crystal  case  functional  Rh Hirshfeld charge (first product) [e]  d(O–H) of the new bond in the second product [angstrom]  Mayer bond order (MBO) of the newly formed O–H bond in the second product  Hirshfeld charge at the O center of the second product [e]
Rh(Me-amd)(CO)₂ + O → Rh(CH₃NC(CH₂)NCH₃)(CO)₂ + OH in the gas phase  Me-amd: N,N'-dimethylacetamidinate  ωB97X-D3(BJ)  0.22  0.98  0.99  -0.17